Calculated properties

According to r²SCAN, quasi-harmonic to first order, MnCoAs in F-43m has a r²SCAN orientation-averaged coefficient of linear thermal expansion at 300 K of 12.5 10⁻⁶/K, a mean αL (r²SCAN, 300–1000 K) of 13.4 10⁻⁶/K, a r2SCAN-calculated mean Grüneisen constant at 300 K of 1.62 and a (∂P/∂T)_V at 300 K (r2SCAN) of 4.43 MPa/K.

According to r²SCAN, quasi-harmonic to first order, Al2WN4 in I-42d has a r²SCAN orientation-averaged coefficient of linear thermal expansion at 300 K of 1.6 10⁻⁶/K, a mean αL (r²SCAN, 300–1000 K) of 3.0 10⁻⁶/K, a r2SCAN-calculated mean Grüneisen constant at 300 K of 0.39 and a (∂P/∂T)_V at 300 K (r2SCAN) of 0.88 MPa/K.

According to r²SCAN, quasi-harmonic to first order, defect chalcopyrite cadmium aluminum sulfide has a r²SCAN orientation-averaged coefficient of linear thermal expansion at 300 K of 6.6 10⁻⁶/K, a mean αL (r²SCAN, 300–1000 K) of 7.5 10⁻⁶/K, a r2SCAN-calculated mean Grüneisen constant at 300 K of 0.55 and a (∂P/∂T)_V at 300 K (r2SCAN) of 0.85 MPa/K.

According to r²SCAN, quasi-harmonic to first order, Sc9Al3O2 in P-3m1 has a r²SCAN orientation-averaged coefficient of linear thermal expansion at 300 K of 10.5 10⁻⁶/K, a mean αL (r²SCAN, 300–1000 K) of 11.6 10⁻⁶/K, a r2SCAN-calculated mean Grüneisen constant at 300 K of 1.37 and a (∂P/∂T)_V at 300 K (r2SCAN) of 2.82 MPa/K.